Computed values

Calculations on C18H20Cu2I2N2O4S2 [P-1] with r2SCAN+rVV10 yield a ΔHf of -0.24 eV per atom.

Calculations on SrPb2As2 [R-3m] with r2SCAN+rVV10 yield a ΔHf of -0.68 eV per atom.

Calculations on Ag2In2TeSe3 [C2] with r2SCAN+rVV10 yield a ΔHf of -0.45 eV per atom.

With r²SCAN, we obtain for a disordered solid solution of Cu2Cd0.75Mn0.25SiSe4 [Pmn21] a ΔHf of -0.48 eV per atom.